Computed values

## NaLi2AcP2 (P-3m1, #164)
DFT (PBEsol) results
bulk modulus B0: 53 GPa